- CH₃CH(CH₃)OH* dissociation to CH₃C(CH₃)OH* + H* on Cl/Rh(111) with 6.0 Cl atoms/nm², slab area 1.01 × 10⁻¹⁴ cm² per cell: harmonic transition-state theory on rev-vdW-DF2 (remark: this method missed its lab check on clean surfaces' barriers; the barrier may be too high, as the path starts above the reactants' lowest state; the barrier may be too low, as DFT didn't follow the whole path; any barrier to entering the layer is left out; may be too fast, as any rise to the separated fragments isn't counted) log10 of the reactive sticking coefficient at 300 °C, neglecting site blocking by the layer -4.6